Simulation summary

PBEsol predicts that a (110) slab of Ti₄VGa₅ (No. 123) (3.9 Å thick film) has a surface energy per unit area of 1.65 J/m^2. HSE06 gives the (11-20) surface of Fe5Si (P-3m1) (7.9 Å film) (remark: doubtful: it includes the strain energy of another functional's geometry) a surface energy per unit area of 1.89 J/m^2. r²SCAN gives a (100) slab of strontium peroxide (No. 63) (5.2 Å thick film) a surface energy per unit area of 0.43 J/m^2. PBEsol gives a (101) slab of LaTeSe₂O (No. 129) (7.9 Å thick film) a surface energy per unit area of 0.64 J/m^2. r²SCAN predicts that a (001) slab of Nb₆Mn₅Ru (No. 71) (6.5 Å thick film) (remark: doubtful) has a surface energy per unit area of 2.30 J/m^2. r²SCAN predicts that a (101) slab of HfPd₄Zn₅ (No. 123) (6.0 Å thick film) has a surface energy per unit area of 1.67 J/m^2. HSE06 predicts that a (10-10) slab of YNi₄GaAl₂ (No. 166) (4.6 Å thick film) (remark: doubtful: it includes the strain energy of another functional's geometry) has a surface energy per unit area of 1.67 J/m^2. HSE06 predicts that a (010) slab of ordered Sc₀.₂₅In₀.₂₅Al₀.₅N (No. 12) (6.1 Å thick film) (remark: doubtful: it includes the strain energy of another functional's geometry) has a surface energy per unit area of 2.17 J/m^2. LDA gives a (101) slab of ScZr₄In₅ (No. 123) (9.3 Å thick film) (remark: doubtful: it includes the strain energy of another functional's geometry) a surface energy per unit area of 1.66 J/m^2. PET-OMAD-S (machine-learned potential) predicts that a (100) slab of rubidium silver bismuth chloride (No. 87) (11.0 Å thick film) has a surface energy per unit area of 0.19 J/m^2. r²SCAN gives a (010) slab of AgSnMnTe₃ (No. 11) (8.1 Å thick film) (remark: doubtful: it includes the strain energy of another functional's geometry) a surface energy per unit area of 0.23 J/m^2. PBEsol+U gives the (10-10) surface of K2UF6 (P-62m) (11.3 Å film) (remark: doubtful: it includes the strain energy of another functional's geometry) a surface energy per unit area of 0.29 J/m^2. PET-MAD-S 1.6 (machine-learned potential) gives a (110) slab of ScHfCu (No. 107) (8.9 Å thick film) a surface energy per unit area of 1.59 J/m^2. LDA gives a (110) slab of TiV₂Mo (No. 225) (6.5 Å thick film) (remark: doubtful: it includes the strain energy of another functional's geometry) a surface energy per unit area of 2.74 J/m^2. r²SCAN gives a (110) slab of La₂CoAg (No. 11) (10.3 Å thick film) a surface energy per unit area of 0.79 J/m^2. HSE06 predicts that a (100) slab of Ca₃Pd₂Au₇ (No. 12) (13.5 Å thick film) (remark: doubtful: it includes the strain energy of another functional's geometry) has a surface energy per unit area of 0.89 J/m^2.